We ran transition-state theory on rev-vdW-DF2//r²SCAN+rVV10 on (cyclopentadienyl)trimethoxohafnium adsorbed on a full inhibitor layer of aniline (bound by aniline + OH* → C6H6N* + H2O; 4.2 per nm²), less one molecule per cell, on a-HfO2 with a surface OH coverage of 6.7 per nm² (in-plane cell area 1.19 nm², pressure of the gas 10 Pa) (remark: not checked against measurements; it binds more strongly between the inhibitors; one patch of a glass that a learned potential made; rates may be too high at low temperature; with estimated vibrations) and found that its log10 θeq of the intact molecule at 250 °C, neglecting reactions is -7.5.